First-principles data

Crystal  Symmetry  Case  Method  Remark  Principal ²⁷Al hyperfine value (smallest in size) [MHz]  Principal ²⁷Al hyperfine value (middle in size) [MHz]  Principal ²⁷Al hyperfine value (largest in size) [MHz]
HZO  Pc  Al_Zr-C_O associate, polar orthorhombic phase, Hf and Zr in alternate (001) planes, charge 0, spin 1/2, on the O site with 1 Hf and 2 Zr at a mean 2.11 Å, about C1 symmetry, nucleus: Al with 3 O at 1.77 to 1.85 Å and 1 C at 1.94 Å, part of the defect, 1.94 Å from the atom with the most spin  hybrid DFT (HSE06)  the isotropic part lacks core polarization  -46.5  -51.3  -53.3
alpha-alumina  R3̄c  Hf_Al-N_O associate, charge +1, spin 1/2, about C1 symmetry, nucleus: Al with 5 O at 1.86 to 2.00 Å and 1 N at 1.91 Å, 1.91 Å from the atom with the most spin  hybrid DFT (HSE06)  the isotropic part lacks core polarization  -17.0  -20.8  -21.0
aluminum nitride  -  Li_Al-Zn_Al associate, charge -1, spin 1, about Cs symmetry, nucleus: Al with 4 N at 1.86 to 1.91 Å, 4.63 Å from the atom with the most spin, mean of 4 alike  hybrid DFT (HSE06)  the isotropic part lacks core polarization  -13.0  -14.5  -14.7
cubic Y2O3  Ia-3  Al on Y's site next to Zr on Y's site, charge 0, spin 1/2, on the Y site with 6 O at a mean 2.28 Å and the Y site with 6 O at a mean 2.28 Å, about C1 symmetry, nucleus: Al with 4 O at 1.82 to 1.86 Å, part of the defect, 3.26 Å from the atom with the most spin  hybrid DFT (HSE06)  the isotropic part lacks core polarization  34.8  35.2  36.5